First-principles data

a Se vacancy with added H near the interface of amorphous Al2O3 on monolayer WSe2, 1.6 Å into the monolayer WSe2 from interface 1; r²SCAN+rVV10 (remark: one site in one model; the passivant doesn't stay bonded at the defect; the defect moves or rebonds away from this site; its depth differs with its charge; this method missed its lab check); O-H bond length (charge state +1): 0.963 Å; harmonic O-H stretch wavenumber (charge state +1): 3794 cm-1; anharmonic O-H stretch wavenumber (charge state +1): 3621 cm-1; harmonic O-D stretch wavenumber (charge state +1): 2762 cm-1; anharmonic O-D stretch wavenumber (charge state +1): 2669 cm-1
O vacancy with added H and OH near the interface of HfO2/SiO2 on Si(001), 0.1 Å into the amorphous SiO2 from interface 1, the upper (001) face of Si against SiO2; DFT-r2SCAN (remark: one site in one model; this method missed its lab check); O-H bond length (charge state 0): 0.964 Å; harmonic O-H stretch wavenumber (charge state 0): 3773 cm-1; anharmonic O-H stretch wavenumber (charge state 0): 3603 cm-1; harmonic O-D stretch wavenumber (charge state 0): 2747 cm-1; anharmonic O-D stretch wavenumber (charge state 0): 2656 cm-1